Simulation summary

r2SCAN run on triclinic Na2Zn(SeO4)2·2H2O (space group P-1) finished: elastic stiffness C11 = 99.5 GPa, elastic stiffness C12 = 34.2 GPa, elastic stiffness C13 = 26.2 GPa, elastic stiffness C22 = 84.6 GPa, elastic stiffness C23 = 30.2 GPa, elastic stiffness C33 = 83.6 GPa